First-principles data

Compound, Space group, Case, Theory, Remark, Result
AuSn, P63/mmc, "slip by 1/3[11-20] on (0001), between atomic planes 1.40 Å apart", DFT (r2SCAN), not checked against measurements, "γ_usf with in-plane atomic positions held fixed and relaxation along the plane normal 565 mJ/m²; u_max/u_slip on the γ-line, with relaxation only perpendicular to the slip plane 0.5; peak restoring shear stress from the GSFE curve, normal-only relaxation 6.13 GPa"
Ta, Im-3m, "slip by 1/2[1-11] on (110), under 2% tensile biaxial strain in the plane", DFT (r2SCAN), not checked against measurements, "γ_usf with in-plane atomic positions held fixed and relaxation along the plane normal 789 mJ/m²; u_max/u_slip on the γ-line, with relaxation only perpendicular to the slip plane 0.5; peak restoring shear stress from the GSFE curve, normal-only relaxation 8.58 GPa"
AlP (aluminium phosphide), F-43m, "glide on (111) with slip vector 1/2[1-10], shuffle-set slip", PBEsol on r2SCAN geometries, not checked against measurements, unstable SFE with both in-plane and out-of-plane relaxation 1027 mJ/m²
Si (silicon), P63/mmc, "glide on (11-22) with slip vector 1/3[-1-123], cut between adjacent atomic planes with a spacing of 1.23 Å", DFT (r2SCAN), not checked against measurements, "γ_usf with in-plane atomic positions held fixed and relaxation along the plane normal 2506 mJ/m²; u_max/u_slip on the γ-line, with relaxation only perpendicular to the slip plane 0.75; peak restoring shear stress from the GSFE curve, normal-only relaxation 25.98 GPa"